Simulation summary

With GGA-PBEsol, we obtain for Zr$_{2}$Sn (space group P4/nmm) an incompressibility of 110 GPa. With HSE, we obtain for the point defect Ti$_{\mathrm{Sc}}$ (12-fold site) in Sc$_{6}$ZnTe$_{2}$ (space group P$\bar{6}$2m) (1 in every 18 substituted) an electronic DOS in a window of about ±0.4 eV centered on the Fermi energy of 0.712 states/eV per atom. Calculations on a neutral Te interstitial in Na6OTe2 (space group P-3m1) (27-atom cell) with r²SCAN yield a max. displacement of host atoms of 2.169 Å. With r2SCAN+D3(BJ), we obtain for As substituting for Se (next to 3 Hf) in Hf2ZrS4Se2 (space group P3m1) (1 in 8) (remark: doubtful: the k-mesh, or the interpolation on it, may be too coarse) a computed max. energy gap near E$_{F}$ of 0.302 eV. With HSE, we obtain for AgZnCdAlS$_{4}$ (space group I$\bar{4}$) a m$_{e}$* of 0.21 mₑ. Calculations on the point defect Zn$_{\mathrm{Ga}}$ (site 1 of 3) in In$_{3}$Ga$_{3}$As$_{2}$Sb$_{4}$ (space group Pmm2) (1 in every 6 substituted) with HSE yield a computed E$_{gap}$ (HOMO-LUMO) of 0.000 eV. With HSE, we obtain for the BaPbCl$_{4}$ (101) surface (space group P4/mmm) (slab thickness = 12.2 Å) a computed band gap E$_{g}$ of 4.31 eV. Calculations on Ti$_{2}$TaAl$_{9}$ (space group C2/m) with HSE yield an electronic DOS in a window of about ±0.4 eV centered on the Fermi energy of 0.269 states/eV per atom. Calculations on a neutral Se-on-S antisite (site 2 of 4) in Zn4S2SeTe (space group P3m1) (48-atom cell) with DD-PBE0 yield a computed max. energy gap near E$_{F}$ of 1.365 eV and a computed E$_{gap}$ (HOMO-LUMO) of 1.365 eV. With optB86b-vdW+U+SOC, we obtain for a film with its surfaces parallel to the (0001) planes of Y$_{4}$Ru$_{2}$Ag (roughly 8 angstroms thick, using the ordered phase's crystallographic axes) an electronic DOS in a window of about ±0.2 eV centered on the Fermi energy of 0.570 states/eV per atom. With GGA-PBEsol, we obtain for CaGe$_{2}$O$_{5}$ (space group Pbam) an enthalpy of formation of -2.18 eV per atom. Calculations on ZnPb$_{3}$Se$_{4}$ (space group Pm$\bar{3}$m) with r²SCAN yield a D$_{calc}$ of 7.658 g/cc, an average nearest-neighbour interatomic distance of 3.007 Å, a unit-cell edge length a of 6.013 Å, a mean bond length at the Pb site for 6-fold coordination of 3.007 Å and a mean bond length at the Zn site for 6-fold coordination of 3.007 Å. With r2SCAN+rVV10, we obtain for the (11$\bar{2}$0) surface of Ni$_{3}$C (trinickel carbide) (space group P6$_{3}$22) (slab thickness = 11.3 Å) a work function of 4.64 eV. With TM, we obtain for PdAuO$_{2}$ (space group P6$_{3}$/mmc) an electronic DOS in a window of about ±0.4 eV centered on the Fermi energy of 0.576 states/eV per atom. Calculations on the point defect Sr$_{\mathrm{Pb}}^{0}$ in SrYPb$_{6}$ (space group Fm$\bar{3}$m) (vs. pure elements, 32 atoms/cell) with LDA (remark: doubtful: it includes the strain energy of another functional's geometry) yield an E$_{form}$ of -0.58 eV. With r²SCAN, we obtain for TiAl$_{7}$O$_{12}$ (space group P1) a total magnetic moment per atom of 0.05 Bohr magnetons per atom. Calculations on the InSbSe$_{2}$ (10$\bar{1}$0) surface (space group R$\bar{3}$m) (slab thickness = 4.8 Å) with LDA (remark: doubtful: it includes the strain energy of another functional's geometry) yield a specific surface energy of 0.40 J m-2. With LDA, we obtain for Sc$_{2}$Co$_{3}$Cu$_{4}$ (space group Fmmm) an electronic DOS in a window of about ±0.4 eV centered on the Fermi energy of 0.796 states/eV per atom, a spin polarization near the Fermi level of -31.35 % and a largest single-site spin moment (m$_{max}$) of 1.061 μB. With N12, we obtain for a neutral Sc-on-Ni antisite in ScNiAlO4 (space group Imma) (28-atom cell, from the pure elements) (remark: not the ground state; doubtful: it includes the strain energy of another functional's geometry) an E$_{form}$ of -5.81 eV. With HSE, we obtain for the MgPd$_{3}$P (010) surface (space group P2$_{1}$/m) (slab thickness = 3.9 Å) an electronic DOS in a window of about ±0.2 eV centered on the Fermi energy of 0.304 states/eV per atom. Calculations on the point defect V$_{\mathrm{Ga}}^{0}$ in CaIrGaAl (space group R3m) (52 atoms/cell) with HSE yield an electronic DOS in a window of about ±0.4 eV centered on the Fermi energy of 0.335 states/eV per atom. With HSE, we obtain for the point defect La$_{\mathrm{Mg}}$ in MgCd$_{3}$Zn$_{2}$O$_{6}$ (space group R3) (1 in every 4 substituted) a computed max. energy gap near E$_{F}$ of 1.721 eV and a computed E$_{gap}$ (HOMO-LUMO) of 0.000 eV. With HSE, we obtain for the elpasolite-type Cs$_{2}$NaAlF$_{6}$ (110) surface (slab thickness = 6.1 Å) a computed band gap E$_{g}$ of 6.94 eV. With GGA-PBEsol, we obtain for the (010) surface of GdScO$_{3}$ (gadolinium scandium oxide) (space group P2$_{1}$/m) (slab thickness = 7.7 Å) a total magnetic moment per atom of 1.40 Bohr magnetons per atom. Experimentally, TiO2 (rutile, P42/mnm) has a formation enthalpy of -3.26 eV/atom (298.15 K). Calculations on TiO$_{2}$ (titanium(IV) oxide) (space group P6$_{3}$/mmc) with GGA-PBEsol yield an enthalpy of formation of -3.04 eV per atom. Calculations on the point defect Al$_{\mathrm{In}}$ in InTe (indium(II) telluride) (space group Fm$\bar{3}$m) (1 in every 16 substituted) with GGA-PBEsol yield an electronic DOS in a window of about ±0.4 eV centered on the Fermi energy of 0.429 states/eV per atom. Calculations on a film with its surfaces parallel to the (001) planes of Au$_{2}$Cu$_{3}$ (about 15 Å thick, with lithium in place of the outermost gold) with HSE (remark: doubtful) yield an electronic DOS in a window of about ±0.2 eV centered on the Fermi energy of 0.237 states/eV per atom. With GGA-PBEsol, we obtain for HfMo$_{2}$Ga$_{2}$ (space group P4/mbm) a lowest optical-branch frequency at the BZ center (negative for an imaginary mode) of 56.65 1/cm. Calculations on the CsAlTe$_{2}$ (100) surface (space group I4/mcm) (slab thickness = 9.0 Å) with MGGAC yield a computed minimum direct band gap of 3.405 eV. With LDA, we obtain for Ca$_{4}$N$_{2}$ClI (space group R$\bar{3}$m) a m$_{e}$* of 0.62 mₑ. Calculations on P substituting for B in Pd2B (space group Pnnm) (1 in 8) with r2SCAN+SOC (remark: doubtful: it includes the strain energy of another functional's geometry) yield a substitution energy of -0.09 eV. With MS-PBEl, we obtain for the point defect Se$_{\mathrm{Te}}$ (site 2 of 2) in RhPd$_{3}$Te$_{6}$ (space group R3) (1 in every 18 substituted) (remark: doubtful: it includes the strain energy of another functional's geometry) a substitution energy of 0.30 eV.